1. SrHfO₃ (Cmcm, orthorhombic), (001) biaxial strain, ε = +1%: DFT (PBEsol) static dielectric constant κ 44.2; vs experiment: unstrained SrHfO3 (Pnma): static permittivity 19 (approximate value)
2. AgPN₂ (I4̄2d, tetragonal): r2SCAN meta-GGA static dielectric constant κ 11.2
3. Cs₂NaGaH₆ (Fm3̄m, cubic): DFT (PBEsol) static dielectric constant κ 10.8
4. Be₂Zn₃CdSeS₃Te₂ (P1, triclinic): DFT (PBEsol) static dielectric constant κ 10.3